the gas-phase protolysis WF6 + CH3C(O)OH → W(CH3C(O)O)F5 + HF
functional: transition-state theory with Eckart tunneling on PW6B95-D3(BJ)//ωB97X-D3(BJ) (ωB97X-V for some structures)
remark: the same calculation in ωB97M-V missed its lab check on rates
log₁₀ of the rate coefficient in cm³ molecule⁻¹ s⁻¹ at 100 °C in the high-pressure limit: -21.2
log₁₀ of the rate coefficient in cm³ molecule⁻¹ s⁻¹ at 200 °C in the high-pressure limit: -19.8
log₁₀ of the rate coefficient in cm³ molecule⁻¹ s⁻¹ at 300 °C in the high-pressure limit: -18.8
log₁₀ of the rate coefficient in cm³ molecule⁻¹ s⁻¹ at 400 °C in the high-pressure limit: -18.1

MgZn₃Se₄ in #215, substitutional Co impurity at the Zn site, an ordered alloy, in the growth that favours it most, with chemical potentials relative to the elements of 0 eV for Co and -1.05 eV for Zn
functional: r2SCAN with HSE06 band edges
remark: not checked against measurements
E_form at the VBM (q = 0): 0.10 eV
E_form at the VBM (q = -1): 2.57 eV
formation energy with the Fermi level at midgap: 0.10 eV

amorphous In-Ga-Zn oxide (In:Ga:Zn = 5:1:6), Ga atom (bonded to 4 O at 1.80 to 1.85 Å), defect-free, quenched sample 7
functional: LAK on r2SCAN geometries
remark: such values missed their lab check; a learned potential made the glass
⁷¹Ga quadrupolar coupling constant C_Q: -8.7 MHz

missing oxygen atom in amorphous In-Nb oxide with an In-to-Nb atomic ratio of 5:1, 12 sampled sites that can trap electrons, Fermi level at the conduction band minimum
functional: hybrid DFT (HSE06)
remark: a learned potential made the glass; not checked against measurements; single trapped electrons weren't searched, and may be lower in hybrids
fraction of sites with thermodynamically stable charge state +2: 75 %
fraction of sites with thermodynamically stable charge state 0: 25 %